Calculated properties

Crystal	Space group	System	Theory	Result
rhombohedral Al$_{4}$GaPAs$_{4}$	#160	(0001) biaxial strain, ε$_{∥}$ = +2%, ε$_{⊥}$ = 0	GFN1-xTB (tight binding)	energy difference ΔE with respect to the unstrained lattice 8.100 meV/atom; average of the two in-plane principal stresses (tension taken as positive) 2.805 GPa
trigonal aluminum gallium nitride (AlGa$_{3}$N$_{4}$)	#156	uniaxial [11$\bar{2}$0] strain of -2.25%, laterally clamped	PET-OMAD-S (machine-learned potential)	energy difference ΔE with respect to the unstrained lattice 6.167 meV/atom; tension-positive uniaxial stress -7.941 GPa